First-principles data

α-cristobalite SiO2(101) with 4.9 Q³ silanols/nm², Sc atom (bonded to 11 C, and to O of the surface) of intact adsorbed ScCp3, θ = 0.61 nm⁻² by HSE06 ΔSCF on r²SCAN+rVV10 geometries (remark: its lab check passed, but had no case like this; partly dissociated, with a bond stretched by over 18%; its calibration, in a metal, may not carry over; less sure for a transition metal in a compound) → core-level Sc 2p3/2 binding energy (from the vacuum level of the adsorbate-free surface, calibrated to one measured line) 405.09 eV